formula; system; functional; remark; result
rutile-type TiO2; (001) epilayer, strain = 50% of the pseudomorphic value on MoO2, SG I-4, ideal rutile axes a ≤ b; PBEsol; the same calculation in PBEsol on the r2SCAN+rVV10 structure missed its lab check; "optical permittivity along a 6.52; optical permittivity along b 6.52; optical permittivity along c 8.43"
Ti(CH3CH(CH3)O)(CH3C(CH3)O) adsorbed on Si-terminated C54-TiSi2(111); -; rev-vdW-DF2; this method missed its lab check; formation energy (against Ti(s), CH4(g), H2O(g) and H2(g)) 1.38 eV
β-Si3N4(0001) with 6.0 surface NH2 and 6.0 surface NH species per square nanometre; "reaction N-Hf(NMe2)3* + NH3 → N-Hf(NH2)(NMe2)2* + HNMe2 (co-reactant's ligand exchange; following N-H* + Hf(NMe2)4 → N-Hf(NMe2)3* + HNMe2; the grafted Hf is bonded to one NH and one NH2 of the surface), 1.50 nm² slab cell"; transition-state theory on r²SCAN+rVV10; this method missed its lab check on barriers; "log10 of the rate constant of crossing the barrier in s⁻¹ (from the adsorbed state, 300 °C) 5.9; log10 of the rate constant of crossing the barrier in s⁻¹ (from the adsorbed state, 400 °C) 6.9"
W(110) with Mn in a quarter of its top layer; -; RPBE; the added element's arrangement is assumed; work function 4.57 eV